Q: What does r2SCAN + SOC give for p-type carriers in Sc2OSe2 in C2/m?
A: The Seebeck coefficient S at T = 900 K and doping concentration 1e+18 cm⁻³ is 667 uV/K, the Seebeck coefficient S at T = 900 K and doping concentration 1e+19 cm⁻³ is 472 uV/K, the Seebeck coefficient S at T = 900 K and doping concentration 1e+20 cm⁻³ is 284 uV/K and the Seebeck coefficient S at T = 900 K and doping concentration 1e+21 cm⁻³ is 131 uV/K.

Task: estimate the HSE06 + SOC result for holes in AgZnGaSe3 in Cm.
Answer: Seebeck coefficient S at T = 900 K and doping concentration 1e+18 cm⁻³ 664 uV/K, Seebeck coefficient S at T = 900 K and doping concentration 1e+19 cm⁻³ 473 uV/K, Seebeck coefficient S at T = 900 K and doping concentration 1e+20 cm⁻³ 276 uV/K and Seebeck coefficient S at T = 900 K and doping concentration 1e+21 cm⁻³ 91 uV/K

Task: estimate the r2SCAN + SOC result for electrons in defect chalcopyrite ZnGa2S4 in I-4.
Answer: Seebeck coefficient S at T = 900 K and doping concentration 1e+18 cm⁻³ -472 uV/K, Seebeck coefficient S at T = 900 K and doping concentration 1e+19 cm⁻³ -280 uV/K and Seebeck coefficient S at T = 900 K and doping concentration 1e+20 cm⁻³ -130 uV/K

Q: What does r2SCAN + SOC give for p-type carriers in GdFeO3-type BaZrS3 (remark: The undoped crystal's own electrons and holes change the coefficient by 10 μV/K or more up to 10¹⁸ per cm³ at 900 K, and the second set's often at heavier doping and lower temperature too. Those values hang on the gap, and on giving electrons and holes the same relaxation time. r2SCAN usually makes a gap too narrow. HSE06 gives these bands a gap of 1.75 eV)?
A: The Seebeck coefficient S at T = 900 K and doping concentration 1e+18 cm⁻³ is 745 uV/K, the Seebeck coefficient S at T = 900 K and doping concentration 1e+19 cm⁻³ is 612 uV/K, the Seebeck coefficient S at T = 900 K and doping concentration 1e+20 cm⁻³ is 415 uV/K and the Seebeck coefficient S at T = 900 K and doping concentration 1e+21 cm⁻³ is 221 uV/K.

Q: What does HSE06 + SOC give for p-type carriers in CuPt-ordered InAs0.5P0.5 in R3m?
A: The Seebeck coefficient S at T = 900 K and doping concentration 1e+18 cm⁻³ is 537 uV/K, the Seebeck coefficient S at T = 900 K and doping concentration 1e+19 cm⁻³ is 427 uV/K, the Seebeck coefficient S at T = 900 K and doping concentration 1e+20 cm⁻³ is 246 uV/K and the Seebeck coefficient S at T = 900 K and doping concentration 1e+21 cm⁻³ is 105 uV/K.

Q: What does HSE06 + SOC give for electrons in the conduction band of MgCdZn2Se4 in I-42m?
A: The Seebeck coefficient S at T = 900 K and doping concentration 1e+18 cm⁻³ is -400 uV/K, the Seebeck coefficient S at T = 900 K and doping concentration 1e+19 cm⁻³ is -211 uV/K and the Seebeck coefficient S at T = 900 K and doping concentration 1e+20 cm⁻³ is -73 uV/K.

Q: What does HSE06 + SOC give for p-type carriers in GeSbTe3 in R-3?
A: The Seebeck coefficient S at T = 900 K and doping concentration 1e+18 cm⁻³ is -52 uV/K, the Seebeck coefficient S at T = 900 K and doping concentration 1e+19 cm⁻³ is 273 uV/K, the Seebeck coefficient S at T = 900 K and doping concentration 1e+20 cm⁻³ is 234 uV/K and the Seebeck coefficient S at T = 900 K and doping concentration 1e+21 cm⁻³ is 72 uV/K.

Q: What does r2SCAN + SOC give for p-type carriers in In2MoO6 in P42/mnm (remark: The undoped crystal's own electrons and holes change the coefficient by 10 μV/K or more up to 10¹⁸ per cm³ at 900 K, and the second set's often at heavier doping and lower temperature too. Those values hang on the gap, and on giving electrons and holes the same relaxation time. r2SCAN usually makes a gap too narrow. HSE06 gives these bands a gap of 2.32 eV)?
A: The Seebeck coefficient S at T = 900 K and doping concentration 1e+18 cm⁻³ is 736 uV/K, the Seebeck coefficient S at T = 900 K and doping concentration 1e+19 cm⁻³ is 550 uV/K, the Seebeck coefficient S at T = 900 K and doping concentration 1e+20 cm⁻³ is 355 uV/K and the Seebeck coefficient S at T = 900 K and doping concentration 1e+21 cm⁻³ is 177 uV/K.